Compound  Symmetry  System  Functional  Remark  Result
Σ5 (310)[001] symmetric tilt grain-boundary diffusion of interstitial H in CsCl-type RuAl  -  -  DFT (r2SCAN)  not checked against measurements  E_seg relative to the same defect in bulk RuAl (negative = bound) -0.45 eV
gas-phase ion-pair formation e⁻ + V(O)Et3 → V(O)Et2⁻ (rearranged) + C2H5⁺ + e⁻  -  -  ωB97M-V//ωB97X-D3(BJ)  not checked against measurements  thermochemical threshold at 0 K 8.67 eV
ferroelectric LiNbO3  R3c  Au on Nb's site  hybrid DFT (HSE06)  this charge state isn't settled  dNN(Au–O) at q = -3 2.10 angstrom; Au dopant offset from the lattice site at q = -3 0.07 angstrom; dNN(Au–O) at q = -4 1.99 angstrom; Au dopant offset from the lattice site at q = -4 0.92 angstrom
a 4-atom Co cluster on bare monoclinic ZrO2(-111)  -  unreacted with the surface  rev-vdW-DF2  the same calculation in r2SCAN+rVV10 missed its lab check  relative energy of the upright or heaped isomer with respect to the flat-lying isomer -0.30 eV
wurtzite AlN  P63mc  Be on Al's site next to Zn on Al's site, charge -1, spin 1/2, about Cs symmetry, nucleus: N with 4 Al at 1.88 to 1.90 Å, 2.92 Å from the atom with the most spin, mean of 2 alike  hybrid DFT (HSE06)  -  p-orbital spin population in the atom's PAW sphere 0.022 electrons
LiF  Fm-3m  in tension along [111], other stresses relaxed  DFT (r2SCAN)  on a k-mesh that may miss the band edges; past the first instability in r2SCAN  theoretical E_gap (tensile strain = 32.5%) 6.83 eV; theoretical E_gap (tensile strain = 35%) 6.56 eV; theoretical E_gap (tensile strain = 37.5%) 6.30 eV; theoretical E_gap (tensile strain = 40%) 6.05 eV; theoretical E_gap (tensile strain = 42.5%) 5.80 eV; theoretical E_gap (tensile strain = 45%) 5.56 eV
CH2OH adsorbed on Mo(110) precovered with 2.3 acac per nm²  -  1.75 nm² cell, acac: acetylacetonate  r2SCAN+rVV10//rev-vdW-DF2  the same calculation in rev-vdW-DF2 missed its lab check on clean surfaces; the layer has a lower arrangement that the search missed  formation energy referenced to gas-phase CH4, H2O and H2 0.72 eV
Si dangling bond (backed by two O and one Si) with added S near the interface of SiO2 on Si0.75Ge0.25(110) strained to Si  -  within non-crystalline SiO2, 1.4 Å from interface no. 1  DFT (r2SCAN)  one site in one model; the site was built around H, so may be tight; a lower structure may be missing; the passivant also bonds to other atoms; not checked against measurements  passivation reaction energy (negative if exothermic) exchanging atoms with orthorhombic S8 (Fermi level at mid-gap of Si0.75Ge0.25) -1.32 eV; passivation reaction energy (negative if exothermic) from H2S, releasing H2 (Fermi level at mid-gap of Si0.75Ge0.25) -1.04 eV
Si(110), with one F on each top Si atom  -  etch step (*Si)(*SiF)2SiF + F2(g) → (*Si)(*SiF)SiF2 + *SiF2 (F2 breaking the Si-Si chain bond), 1.25 nm² cell  rev-vdW-DF2//r2SCAN+rVV10  r2SCAN+rVV10 missed its lab check on barriers; a lower path may exist; for an etchant aimed at that atom, though a free one may go elsewhere; the molecule's second half may instead land elsewhere or escape  Ea (reverse) 6.46 eV
monoclinic ZrO2 (P21/c) alloyed with Y and W at 6.25% and 3.12% of the metal sites, respectively  -  zero external stress, random alloy modelled by one Zr29Y2WO64 SQS  HSE06 on r2SCAN+rVV10 geometries  not checked against measurements  offset of the highest occupied level from that of the polar Pca2_1 phase, aligned at the anions -0.02 eV; conduction band minimum relative to that of the polar Pca21 phase (aligned at the anions) -0.08 eV
Aurivillius-phase SrBi2Ta2O9  #36  Cr interstitial (Cr_{i})  hybrid DFT (HSE06)  a lower state may be missing; a further charge may be stable; this method missed its lab check  maximum stable charge state 6 e; lowest value of q among the stable charge states 0.00 e
Au monomer at an A step (square microfacet) on Mg(0001)  -  -  DFT-PBEsol  the same calculation in r2SCAN+rVV10 missed its lab check on metal adatoms; the adatom is metastable, as it's lower once it enters or rearranges the surface  adsorption energy at the base of the step, with respect to an isolated atom (negative means binding) -4.553 eV
cubic GaSb  #216  Ge_Sb substitutional defect at a 30° Shockley partial with Sb core, Burgers vector 1/6⟨112⟩, line along ⟨110⟩, glide plane (111), core structure: glide set, with its core atoms paired along the line, one defect per 17.3 Å of line  DFT (r2SCAN)  this method missed its lab check in Si; includes the potential of a charged line, which depends on the cell  binding energy to the dislocation in charge state -1 (positive = attractive) 0.25 eV
heavily doped AlAs (F-43m) with 3.12% substitution of As by S ([S] = 6.8×10²⁰ cm⁻³)  -  without spin-orbit coupling, periodic arrangement of neutral dopant atoms, undoped bulk r2SCAN cell dimensions  HSE06 on r2SCAN geometries  not checked against measurements  electron Fermi energy referenced to the conduction band edge 0.334 eV
F- and NH-terminated amorphous Si3N4 (4.3 and 4.3 per nm², respectively)  -  Cl atom (bonded to B; one of 3 alike) of intact adsorbed BCl3, adsorption density 0.86 nm⁻²  PBEsol ΔSCF on r2SCAN+rVV10 geometries  not checked against measurements; one small patch, and a learned potential made the glass; the surface is metastable, as it has a lower form  Cl 2p3/2 XPS chemical shift referenced to the Cl atom bonded to B in the free BCl3 molecule -3.22 eV
near-interface Si dangling bond with three C back-bonds at nitrided SiO2 on polar-face 4H-SiC  -  0.7 Å into the 4H-SiC from interface 1, the Si face, (0001), of 4H-SiC against nitrided SiO2, total charge 0, reaction: Si-H + HF → Si-F + H2  r2SCAN + transition-state theory with a kT/h prefactor  one path at one site in one model; not checked against measurements  lg(kf/s⁻¹), ZPE-corrected, at 125 °C -6.6; lg(kf/s⁻¹), ZPE-corrected, at 400 °C 1.6
water-solvated [Ru(NO3)2(H2O)4] complex  -  octahedral, singlet, ligand bound by 2 O; ligand, in any protonation state: nitrate  ωB97M-V/SMD//B3LYP-D4 with no outer waters  -  Ru partial atomic charge (IAO) 0.91 e; mean intrinsic atomic orbital (IAO) charge per NO3 ligand -0.74 e; average IAO charge per water ligand 0.14 e; net atomic charge of the most positive H from IAO population analysis 0.436 e
an extra Y atom in hydrogenated amorphous silicon, with 10% H  -  charge 0, mean over cells' lowest sites  DFT (r2SCAN)  this method missed its lab check; a learned potential made the glass; charge or spin leaves the guest in some cells  distance between Y and the closest atom 2.60 angstrom
ferroelectric orthorhombic HfO2  -  N–N complex (N_{O}–N_{O}), most stable geometry for each charge state  hybrid DFT (HSE06)  the supercell may bias an open shell's anisotropy; not checked against measurements  change in charged-state formation energy at EF = VBM, q = +1, hydrostatic ΔV/V = -1.5% 113 meV; change in charged-state formation energy at EF = VBM, q = +1, hydrostatic ΔV/V = +1.5% -117 meV; strain-induced shift in formation energy under -2% in-plane biaxial strain on (001), q = +1, EF = E_VBM 134 meV; strain-induced shift in formation energy under +2% in-plane biaxial strain on (001), q = +1, EF = E_VBM -136 meV; strain-induced shift in formation energy for charge state q = +1 with EF at the valence band maximum, uniaxial stress along [100], ε = -1% -21 meV; strain-induced shift in formation energy for charge state q = +1 with EF at the valence band maximum, uniaxial stress along [100], ε = +1% 17 meV
hexagonal MoP  #187  F interstitial (F_{i}), lowest-energy site, F coordinated by 3 Mo and 6 P  DFT (r2SCAN)  -  shortest F-Mo interatomic distance 2.06 angstrom; shortest F-P interatomic distance 2.56 angstrom; F offset from the nearest ideal Mo position 1.87 angstrom
W-for-Ni substitution at the (101) twin boundary of MnP-structure NiSi  -  solute coverage 0.99 atoms/nm²  LAK + Landauer transport  the same calculation in r2SCAN missed its lab check on pure metals' clean boundaries; a lower structure may exist; may not be converged  excess specific resistance relative to the clean boundary 0.33 fΩ m²; resistance-area product 2.09 fΩ m²; electron reflection coefficient R (mean) 56.3 %; G/A (Landauer) 0.2700 ×10¹⁵ S/m²
alpha-quartz GeO2  P3121  Al on Ge's site next to interstitial H, charge 0, C1 symmetry, local vibrational mode: the 3rd highest of 6, in a phonon gap  DFT (r2SCAN)  its lab check passed, but had no case like this  harm. freq. 675 cm-1; harmonic LVM frequency ω after D-for-H substitution at the defect 656 cm-1; harmonic frequency ω with an O atom 0.98 Å away from the defect's H labeled as ¹⁸O instead of ¹⁶O 670 cm-1
fluorinated anatase TiO2(101), with 5.2 terminal F and 5.2 bridging F per nm²  -  recoil ejection of TiF from the surface, whole-group outward normal kick of TiF (shared ligands counted), surface bonds 5 Ti-O + 1 F-Ti, Ti depth 2.80 Å below the highest atom, 1.16 nm² cell at 0 K  PBEsol on r2SCAN geometries  not checked against measurements  ΔE for removal of neutral TiF to infinity (all atoms frozen) 18.68 eV
SiF2N(CH3)2* → SiFN(CH3)2* + F* on Co/Si-terminated CoSi2(110)  -  -  RPBE//rev-vdW-DF2  not checked against measurements; the surface itself rearranges  reaction energy E_rxn, non-interacting separate adsorbates 0.79 eV
zinc-blende GaAs  #216  Pt substituting for Ga (Pt_{Ga}), charge +1, spin 1, about Cs symmetry, nucleus: Pt with 4 As at 2.42 to 2.44 Å, part of the defect and with the most spin  r2SCAN on HSE06 geometries  the ground state is unsure; sensitive to the k-mesh  local spin population from Voronoi analysis 0.587 electrons
uncovered (111) face of copper  -  C atom (in a molecule with no bond to the surface; bonded to 2 H, C and Si) of intact adsorbed Si(nPr)Cl3, adsorption density 1.14 nm⁻²  r2SCAN on r2SCAN+rVV10 geometries  at best metastable, as a reacted form is lower  ground-state partial charge on C from Bader analysis -0.81 e; C Bader charge (core-hole state, incl. hole charge) -1.44 e; Bader electrons gained by the adsorbate upon core-hole creation (overestimates the charge transfer) 0.33
OH-terminated α-cristobalite SiO2(101), 4.9 single SiOH/nm²  -  reaction O-H* + Ni(dmap)2 → O-Ni(dmap)* + Hdmap (first ligand exchange; dmap = 1-dimethylamino-2-propoxo), lateral cell area of 1.63 nm²  ωB97M-V//r2SCAN+rVV10  not checked against measurements  pre-reaction adsorption energy, negative when bound -1.81 eV; reaction energy ΔE, separated reactants → separated products -0.26 eV; E_rxn at the most stable site found (separated products vs. separated reactants) -0.54 eV; pre-desorption reaction energy, from separated reactants to adsorbed products -1.97 eV; energy of desorption of the gaseous product 1.70 eV
polar orthorhombic HfO2 (No. 29) with La on 12.5% of cation sites, filling adjacent cation planes perpendicular to the b axis one after another, and compensating vacancies on 3.12% of O sites  -  zero external stress, Hf28La4O62 periodic cell, one domain, index 1 for the long axis and 3 for the polar axis, pointing along P relative to fluorite  r2SCAN+rVV10  not checked against measurements  d33 -2.8 pm/V; d31 -2.1 pm/V; d32 -2.8 pm/V; d15 -2.3 pm/V; d24 4.9 pm/V; effective d33,f of a film clamped by its substrate, along c -4.41 pm/V
amorphous Ga-Zn oxide (Ga:Zn = 2:1)  -  Ga atom (bonded to 4 O at 1.80 to 1.90 Å) (the lower in coupling of 2 such), defect-free, quenched sample 6  LAK on r2SCAN geometries  such values missed their lab check; a learned potential made the glass  ⁷¹Ga quadrupole coupling C_Q (eQV_zz/h) -23.8 MHz
amorphous In-Ga-Zn oxide (In:Ga:Zn = 3:1:2)  -  In atom (bonded to 4 O and 1 H; to 5 O without the defect; 1.75 Å from the defect) at interstitial H (charge -1; as H on metal; nearest metals Zn at 1.7 Å, In at 1.8 Å, In at 2.8 Å, In at 2.8 Å and Ga at 3.4 Å)  HSE06 on r2SCAN geometries  such values missed their lab check, which had only other elements; a learned potential made the glass; usually not the lowest form at this charge  ¹¹⁵In quadrupole coupling C_Q (eQV_zz/h) -308 MHz
uncovered (111) face of rhodium  -  C atom (in CH3; bonded to 3 H, and to 2 Rh of the surface) of the adsorbed product of the step AlMe3 → AlMe2* + Me*, adsorption density 1.01 nm⁻²  PBEsol ΔSCF on r2SCAN+rVV10 geometries  its lab check passed, but had no case like this; the product may have lower forms  C 1s core-level binding energy relative to EF (calibrated against one experimental peak) 283.94 eV
amorphous In-Ga-Zn oxide (In:Ga:Zn = 1:1:2)  -  Zn atom (bonded to 4 O; 2.59 Å from the defect) at interstitial H (charge -1; as a hydroxyl; nearest metals Zn at 2.4 Å, Zn at 2.5 Å, Zn at 2.6 Å, Zn at 2.7 Å and In at 2.8 Å)  DFT (r2SCAN)  such values missed their lab check; a learned potential made the glass; it may ionize in a larger cell; metals trap two of the electrons, and in HSE06 such forms are almost never as stable as charge +1  ⁶⁷Zn NQCC (C_Q) 21.7 MHz; EFG asymmetry parameter η 0.57